DFT results

Within r2SCAN + SOC + Boltzmann transport with a constant relaxation time, Nb4CoSi (P4/mcc) (r2SCAN structure) (remark: the same calculation in r2SCAN missed its lab check on Hall coefficients for a constant mean free path; a component's sign depends on the scattering that is assumed) is found to have an ordinary R_H (B ∥ a, B → 0, 295 K) of 2.73 ×10⁻¹⁰ m³/C, a low-field ordinary Hall coeff. (295 K, B ∥ c, n-type negative) of 2.01 ×10⁻¹⁰ m³/C and an orientation-averaged normal Hall coefficient at 295 K (low field, negative for n-type conduction) of 2.49 ×10⁻¹⁰ m³/C. An O atom (bonded to 3 In and 1 Ga; to 2 In and 1 Ga without the defect; 3.46 Å from the defect) at interstitial H (charge -1; as H on metal; nearest metals In at 1.8 Å, In at 2.0 Å, Ga at 3.3 Å, Ga at 3.4 Å and Ga at 3.5 Å) in a-InGaO (In:Ga = 3:1) was studied in HSE06 on r2SCAN geometries (remark: such values missed their lab check; a learned potential made the glass; usually not the lowest form at this charge; includes a lasting rearrangement of the glass), where its ¹⁷O quadrupolar coupling constant C_Q equals 2.56 MHz. Within r2SCAN+rVV10, wurtzite AlN with Gd on 16.7% of the cation sites ((0001) film at +1% biaxial strain, one quasi-random Al40Gd8N48 cell) (remark: not checked against measurements) is found to have a static dielectric constant perpendicular to c at fixed strain of 9.55 and a static dielectric constant along c at fixed strain of 11.68. An O atom (bonded to 1 Ga and 3 Zn at 1.88 to 2.08 Å) in amorphous In-Ga-Zn oxide (In:Ga:Zn = 1:2:1) (defect-free, quenched sample 1) was studied in LAK on r2SCAN geometries (remark: such values missed their lab check; a learned potential made the glass), where its ¹⁷O quadrupolar coupling constant C_Q equals -2.49 MHz. A Ga atom (bonded to 4 O; 3.40 Å from the defect) at an O vacancy (charge 0; the missing O was bonded to 1 In and 2 Ga; nearest metals In at 1.5 Å, Ga at 1.8 Å, Ga at 2.5 Å, Ga at 3.4 Å and Ga at 3.7 Å) in a-InGaO (In:Ga = 1:5) was studied in HSE06 on r2SCAN geometries (remark: such values missed their lab check; a learned potential made the glass), where its gallium-71 quadrupolar coupling C_Q equals 17.7 MHz. Cu_1 on clean GaAs(110) was studied in transition-state theory on HSE06//r2SCAN+rVV10 with r2SCAN+rVV10's prefactor (remark: the same calculation in r2SCAN+rVV10 missed its lab check on barriers; the adatom is metastable, as it's lower once it enters or rearranges the surface), where its jump rate per path in the next-easiest direction after the easiest at 25 °C equals 0.64 s⁻¹, its jump rate per path in the next-easiest direction after the easiest at 100 °C equals 200 s⁻¹, its jump rate per path in the next-easiest direction after the easiest at 250 °C equals 130000 s⁻¹ and its jump rate per path in the next-easiest direction after the easiest at 400 °C equals 5e+06 s⁻¹. K3Au5In (Imma) (r2SCAN structure, axes a < c < b) was studied in LAK + Boltzmann transport with a constant relaxation time (remark: the same calculation in r2SCAN missed its lab check on Hall coefficients for a constant mean free path), where its ordinary R_H (B ∥ a, B → 0, 295 K) equals -15.2 ×10⁻¹⁰ m³/C, its ordinary R_H (B ∥ b, B → 0, 295 K) equals -8.40 ×10⁻¹⁰ m³/C, its low-field ordinary Hall coeff. (295 K, B ∥ c, n-type negative) equals -0.253 ×10⁻¹⁰ m³/C and its orientation-averaged normal Hall coefficient at 295 K (low field, negative for n-type conduction) equals -7.94 ×10⁻¹⁰ m³/C. Within ωB97M-V//r2SCAN+rVV10, the reaction MoCl5 → MoCl4* + Cl* (dissociative adsorption) on pristine α-Al2O3(0001) (1.37 nm² cell) (remark: not checked against measurements) is found to have an E_ads before reaction (negative = bound) of -3.20 eV. Within HSE06 on r2SCAN geometries, a Zn atom (bonded to 4 O; 3.49 Å from the defect) at an O vacancy holding one H (charge -1; as H on metal; the missing O was bonded to 1 In, 1 Ga and 1 Zn; nearest metals Ga at 2.0 Å, In at 2.1 Å, Zn at 2.4 Å, In at 3.2 Å and Zn at 3.5 Å) in amorphous multicomponent oxide with In, Ga and Zn cations in a mole ratio of 1:1:4 (remark: such values missed their lab check; a learned potential made the glass; it may ionize in a larger cell; metals trap two of the electrons, and in HSE06 such forms are almost never as stable as charge +1) is found to have a ⁶⁷Zn quadrupolar coupling constant C_Q of -29.4 MHz. An O atom (bonded to 1 Ga and 3 Zn; 3.07 Å from the defect) at an O vacancy holding two H (charge +2; as one H on metal and a hydroxyl; the missing O was bonded to 2 In and 2 Zn; nearest metals Zn at 1.9 Å, Zn at 2.0 Å, In at 2.3 Å, In at 2.7 Å and Ga at 3.5 Å) in amorphous InGaZnO4 of low density (5.24 g/cm³) was studied in r2SCAN meta-GGA (remark: not checked against measurements; a learned potential made the glass; without the cell's charged background, about 0.2 eV higher per unit of positive charge; with the core hole its sign may differ), where its O 1s XPS binding energy shift (initial-state approximation) referenced to the mean of all O sites in the defect-free film equals 0.19 eV and its initial-state O 1s core-level binding energy shift relative to the same atom in the defect-free structure equals 0.18 eV. Within r2SCAN+rVV10, HNMe2 adsorbed on bare In0.5Ga0.5As(110) (coverage 0.69 per nm², intact) (remark: the alloy is an ordered stand-in) is found to have a Q_Bader(adsorbate), net of 0.09 e and a shift in the local vacuum level above the surface upon adsorption of -0.62 eV. A C atom (bonded to 3 C and Ru; C-C 1.41 to 1.50 Å, C-Ru 2.20 Å; one of 2 alike) of intact adsorbed (2,4-dimethylpentadienyl)(ethylcyclopentadienyl)ruthenium on clean Mo(110) (coverage 0.89 per nm²) was studied in PBEsol ΔSCF on r2SCAN+rVV10 geometries (remark: its lab check passed, but had no case like this; partly dissociated, with a bond stretched by over 18%), where its C 1s binding energy (referenced to the Fermi level, calibrated to one measured line) equals 284.99 eV. The reaction Hf* + 4 F* + 4 CH4(g) → Hf(CH3)4(g) + 4 HF(g) at the added Hf atom (originally bonded to 6 F) on HfF4(100) slab with one more HfF4 unit (1.52 nm² cell) was studied in r2SCAN+rVV10 (remark: this method missed its lab check on which materials etch), where its overall energy of reaction per atom etched equals 11.97 eV. Within transition-state theory on r2SCAN+rVV10, the reaction BuSH → SBu* + H* (by S-H scission; BuSH = butanethiol) on clean Cu(100) (1.01 nm² cell, gas at 10 Pa) (remark: this method missed its lab check on sticking probabilities; assumes that the H is carried off) is found to have a log₁₀ of the net reaction rate per surface site (s⁻¹) at 150 °C, side reactions ignored of 4.4, a log₁₀ of the net reaction rate per surface site (s⁻¹) at 250 °C, side reactions ignored of 4.4, a log₁₀ of the net reaction rate per surface site (s⁻¹) at 350 °C, side reactions ignored of 4.3 and a log₁₀ of the net reaction rate per surface site (s⁻¹) at 450 °C, side reactions ignored of 4.3. the gas-phase dissociative ionization e⁻ + VEtCl3 → VCl3 + C2H5⁺ + 2 e⁻ was studied in r2SCAN-D4//ωB97X-D3(BJ) (remark: not checked against measurements), where its thermodynamic energy threshold E_thr at 0 K equals 10.11 eV. Within ωB97X-D3(BJ), the reactant complex of the gas-phase ligand exchange TaCl5 + Al(C2H5)3 → Ta(C2H5)Cl4 + Al(C2H5)2Cl (singlet) is found to have a r(Ta–Cl) of the scissile bond of 2.42 Å, a Mayer bond order of the Ta–Cl bond broken in the reaction of 0.84, a r(Al–C) of the scissile bond of 2.00 Å, a Mayer bond order of the Al–C bond broken in the reaction of 0.86, a distance between the Ta and C atoms that become bonded in the reaction of 2.67 Å and a Mayer bond index of the Ta-C bond that the reaction creates of 0.32.